Simulation summary

Calculations on one impact of a neutral 50 eV Ar atom on (0001) surface of α-quartz SiO₂ with 9.7 geminal silanols per nm², after 9.7 OH/nm² have been substituted by F (normal incidence, aimed 0.1 Å from the highest Si atom, on a line passing 0.91 Å from an F 1.3 Å above the top and 0.10 Å from an Si at the top, slab at 0 K) with r²SCAN molecular dynamics (remark: not checked against measurements; one trajectory, not a mean) yield a N_broken, slab bonds still broken between remaining atoms after relaxing of 2 and a number of bonds formed anew between the slab's remaining atoms, relaxed structure of 4.

With harmonic transition-state theory on optB88-vdW//rev-vdW-DF2, we obtain for Al(CH₃)₃* dissociation into Al(CH₃)₂* and CH₃* on Cl-precovered Mo(110) (8.0 Cl/nm²) (supercell area of 1.12 nm²) (remark: the same calculation in rev-vdW-DF2 missed its lab check on clean surfaces' barriers; the saddle has no imaginary mode on a rigid slab; the layer rearranges into a higher form than its reference, and a lower one may exist; may be too fast, as any rise to the separated fragments isn't counted) a log10(k_1/s⁻¹), forward step, T = 200 °C of -2.2, a log10(k_1/s⁻¹), forward step, T = 300 °C of -0.3, a log10(k_1/s⁻¹), forward step, T = 400 °C of 1.0 and a log₁₀ of the reaction probability per gas-surface collision at 300 °C, without blocking by the layer of -11.4.

Calculations on the Ge-Al pair (Ge_{Si}–Al_{Si}) in 4H-silicon carbide (at two h-type Si lattice sites, spin moment 1 μB in the 0 charge state and 0 μB in the -1 charge state) with HSE (remark: the pair isn't bound at some charges) yield a (−1/0) acceptor level above the valence band of 0.18 eV and a (−1/0) acceptor level below the conduction band of 2.96 eV.

Calculations on a Zn atom (bonded to 5 O; 2.93 Å from the defect) at an O vacancy holding one H (charge -1; as H on metal; the missing O was bonded to 1 In, 1 Ga and 2 Zn; nearest metals In at 1.6 Å, Ga at 1.6 Å, Zn at 2.5 Å, Ga at 2.9 Å and Zn at 2.9 Å) in non-crystalline In–Ga–Zn oxide with [In]:[Ga]:[Zn] = 1:1:2 with LAK on r²SCAN geometries (remark: such values missed their lab check; a learned potential made the glass; metals trap two of the electrons, and in HSE06 such forms are almost never as stable as charge +1) yield a ⁶⁷Zn quadrupolar coupling constant C_Q of 15.3 MHz.

With r²SCAN, we obtain for an O atom (bonded to 4 In; 3.44 Å from the defect) at interstitial H (charge -1; as a hydroxyl; nearest metals Zn at 2.5 Å, In at 2.6 Å, In at 2.9 Å, In at 2.9 Å and In at 3.0 Å) in amorphous indium-zinc oxide (5:1 In:Zn) (remark: such values missed their lab check; a learned potential made the glass; it may ionize in a larger cell; metals trap two of the electrons, and in HSE06 such forms are almost never as stable as charge +1) a C_Q (e²qQ/h) of ¹⁷O of -2.83 MHz and an EFG asymmetry parameter η of 0.09.

Calculations on Rh(PF3) adsorbed on Rh(111) precovered with 6.0 P per nm² (1.01 nm² cell) with rev-vdW-DF2 yield an adsorbate net charge from Bader charge analysis of 0.00 e, an adsorption-induced work function change of 0.09 eV and an ω_max of the adsorbate (harmonic) of 833 cm^-1.

With rev-vdW-DF2, we obtain for the reaction Cu(dmap)* → Cu(CH3N(CH3)CH2C(CH3)O)* + H* on Al/Cu-terminated θ-CuAl2(101) (dmap: 1-dimethylamino-2-propoxide) (remark: the barrier may be too low, as DFT didn't follow the whole path) a transition-state C–H bond length for the bond being broken of 2.39 Å, an imaginary frequency of the transition state (magnitude, rigid slab) of 90 cm^-1, a net QTAIM charge on the adsorbate in the transition state of -1.64 e and a ZPE correction to E_a,fwd of -0.22 eV.

With r²SCAN on r²SCAN+rVV10 geometries, we obtain for a surface O atom (bonded to H and 2 La, and to Zr of the adsorbate; level with the adsorbate-free surface's top heavy atom) beside the adsorbed product of the step O-H* + O-Zr(NEtMe)3* → (O)2Zr(NEtMe)2* + HNEtMe (earlier: Zr(NEtMe)4 binds at O-H and loses NEtMe as HNEtMe) on hydroxylated hexagonal La2O3(0001), with 10.0 OH per nm² (coverage 0.83 per nm²) (remark: one of several forms of this termination; the surface is metastable, as it has a lower form; the product may have lower forms) an atoms-in-molecules (AIM) charge on O in the ground state of -1.35 e.

With r²SCAN+rVV10, we obtain for the etch step *Al + *OH + HCl(g) + H2O(g) → *Al-Cl + H2O(g) + H2O(g) (HCl turning OH into H2O, with H2O as the proton's relay) on AlN(0001) with 3 OH + 1 H₂O per four top-layer Al atoms, one on each (cell area 1.00 nm²) (remark: not checked against measurements; a better way to the gas may need less; other bonds change too; the polar slab has an unscreened field; the product has a lower form; the product is barely a minimum; the surface is metastable, as it has a lower form) a combined desorption energy of the two volatile products of 2.85 eV.

Calculations on a Ga atom (bonded to 4 O; 3.67 Å from the defect) at an O vacancy with one H 3.7 Å away (charge -1; as H on metal; the missing O was bonded to 1 In, 1 Ga and 1 Zn; the metals nearest to the vacant site are In at 2.2 Å, In at 2.6 Å, Ga at 3.3 Å, Zn at 3.6 Å and Ga at 3.8 Å) in amorphous In-Ga-Zn oxide (In:Ga:Zn = 2:1:1) with r²SCAN (remark: not checked against measurements; a learned potential made the glass; it may ionize in a larger cell; metals trap two of the electrons, and in HSE06 such forms are almost never as stable as charge +1; includes a lasting rearrangement of the glass; without the cell's charged background, about 0.2 eV higher per unit of positive charge; with the core hole its sign may differ) yield a Ga 1s XPS binding energy shift (initial-state approximation) referenced to the mean of all Ga sites in the defect-free film of -0.13 eV and a ΔE_B(Ga 1s, initial state) with respect to the same site in the defect-free cell of -0.10 eV.

With HSE06 on r²SCAN geometries, we obtain for Ti on In's site at the In core of the 90° Shockley partial in indium phosphide (No. 216) (Burgers vector 1/6⟨112⟩, line along ⟨110⟩, glide plane (111), core structure: glide set, with the double-period reconstruction, one defect per 16.7 Å of line) (remark: the same calculation in r2SCAN missed its lab check in Si; includes the potential of a charged line, which depends on the cell) a binding energy to the dislocation, positive if they attract, Fermi level 64% of the way up the gap, charge +1 at the core and 0 in the bulk of 0.36 eV and a defect–dislocation interaction energy at defect charge q = +1, with attraction counted as positive of 0.64 eV.

Calculations on carbon-doped Hf₀.₅Zr₀.₅O₂, monoclinic P21/c polymorph, 1.56% anion-site substitution, 1.56% of O sites vacant as compensation (cell and ions relaxed to zero stress, single Hf₁₆Zr₁₆CO₆₂ SQS cell) with GGA-PBEsol (remark: not checked against measurements) yield an average high-frequency dielectric constant ε_∞ of 5.26.